crystal; symmetry; system; method; remark; result; measured
Ba3Sc2O5F2; I4/mmm; -; HSE; -; formation energy -3.49 eV per atom; -
GaCr8Te16; R-3m; -; r2SCAN+rVV10; -; calculated bandgap 0.00 eV; -
ZnMn3Sc8O16; P-4m2; -; HSE; -; "largest site-resolved magnetic moment 4.14 μB; net magnetization 0.00 T; E(lowest non-FM order) − E(FM) -5 meV per magnetic atom"; -
SmNb3O9; Pna21; -; r²SCAN; -; "modulus of elasticity in shear 94 GPa; Young's modulus E 240 GPa"; -
LiCa2YO4; I4_1/amd; ion: Cu, by: interstitial, directions: 1; a search for hops corrected in HSE06 (with a learned potential, which alone relaxed some or all structures); -; copper interstitial migration energy along the most favorable pathway (HSE06) 3.65 eV; -
L12 FePd3; -; -; r²SCAN; -; V/N 14.4 Å^3/atom; -
ZnTaSbO6; P4_2nm; -; HSE; -; V/N 11.4 Å^3/atom; -
PrMg2Ni9; R-3m; -; r²SCAN; 4f moments left out; net spin moment 0.27 Bohr magnetons per atom; -
K2ZnCoO4; Pc; -; HSE; -; calculated lowest direct bandgap 2.96 eV; -
Ni3TeO6-type Mn2ScSbO6; -; -; r2SCAN+U; -; net spin moment 0.00 Bohr magnetons per atom; -
Pt2CoGa; I4/mmm; -; OFR2; -; V/N 13.7 Å^3/atom; -
Ni2B(1 1 1); Cmce; spin-paired calculation; r²SCAN; -; surface energy 2.40 J m-2; -
NaZrSb; P4/nmm; -; r²SCAN; -; formation energy -0.55 eV per atom; -
Ir10Au22Be15; P2/m; compare: mixture; LDA against the same mixture relaxed again; -; formation energy with respect to competing phases (LDA) 11 meV per atom; -
alpha-As2Se3; -; -; r2SCAN+rVV10; -; compression modulus 21 GPa; As2Se3 (amorphous): bulk modulus 14.37 GPa (298 K, adiabatic)
Mo2TeI2; Cmcm; -; optB86b-vdW; -; calculated bandgap 0.37 eV; -
NiBO3; R-3; -; r²SCAN; -; "modulus of elasticity in shear 113 GPa; Young's modulus E 284 GPa"; -
Mg3NiNb2O9; P321; -; HSE; -; calculated lowest direct bandgap 4.99 eV; -
Lu7Zr8N16; R-3m; -; GGA-PBEsol; -; formation energy -1.86 eV per atom; -
NiMnAl2O6; R3; -; r2SCAN+U; -; "largest site-resolved magnetic moment 2.62 μB; E(lowest non-FM order) − E(FM) -48 meV per magnetic atom"; -
Hf2N3H2; R-3m; -; r2SCAN+D4; -; "E_surf for the lowest-energy termination of the most easily formed face 0.21 J m-2; work function ϕ of the energetically favoured termination of the easiest-to-form crystal face 2.05 eV"; -
V2W4O17; P1; -; r²SCAN; -; "modulus of elasticity in shear 34 GPa; Young's modulus E 84 GPa"; -
MoCd8As15; P1; -; HSE; -; calculated lowest direct bandgap 0.87 eV; -
CsCuWTe4; I-4; -; DD-r2SCANH with spin-orbit coupling; -; calculated bandgap 1.22 eV; -